First-principles data

The (010) surface of Y2ScInN4 (C2/m) (6.7 Å film) was studied in r2SCAN+D3(BJ)-ATM, where its electron affinity χ equals 2.60 eV.

A (010) slab of β-Ag2Te (4.5 Å thick) was studied in DFT (PBE), where its ⟨d_NN⟩ equals 2.733 Å, its distance between the top and bottom atomic planes of the slab equals 3.430 Å and its minimum nearest-neighbour distance equals 2.688 Å.

Within PW91, the (11-20) surface of Sc2O3 (R3m) (8.5 Å film) (remark: doubtful: it includes the strain energy of another functional's geometry) is found to have a surface energy γ of 0.80 J/m^2.

A (0001) slab of hcp Cd (13.2 Å thick) was studied in DFT (PBEsol), where its work function equals 4.00 eV. Measurements on Cd (hexagonal close packed, P63/mmc) find a work function of 4.22 eV.

Within rev-vdW-DF2, GeBi2Se2Te2 (R3m, #160) is found to have a theoretical E_g of 0.32 eV.

A (11-20) slab of wurtzite BeTe (12.0 Å thick) was studied in DFT (PBE), where its electron affinity χ equals 3.07 eV.

Within r2SCAN meta-GGA, the (10-10) surface of wurtzite CdO (P63mc) (12.4 Å film) is found to have an electron affinity χ of 5.24 eV.

TiNb2C3 (Immm, #71) was studied in DFT (PBEsol), where its DOS near E_F (about ±0.4 eV) equals 0.324 states/eV per atom, its directionally averaged bare plasma frequency equals 6.133 eV, its direction-averaged ρλ equals 9.132 10⁻¹⁶ Ω m² and its ΔH_mix relative to TiC (Fm-3m) and NbC (Fm-3m) equals -30.53 meV atom⁻¹.